First-principles data

Task: estimate the HSE06 result for LuKO2 (R-3m).
Answer: computed least direct gap 5.44 eV

Task: estimate the r2SCAN result for RbGeCl3 (P21/m).
Answer: electronic permittivity by r2SCAN 2.98